{"compound": "dissociation step *COOH → *CO + *OH on the (0001) facet of Ru", "method": "harmonic transition-state theory on optB88-vdW//rev-vdW-DF2", "remark": "the same calculation in rev-vdW-DF2 missed its lab check on barriers", "base-10 logarithm of the forward reaction rate constant in s⁻¹ at 200 °C": 9.7, "base-10 logarithm of the forward reaction rate constant in s⁻¹ at 300 °C": 10.4, "base-10 logarithm of the forward reaction rate constant in s⁻¹ at 400 °C": 10.9, "300 °C reverse rate constant per site at unit coverages, log10(k/s⁻¹)": 1.5}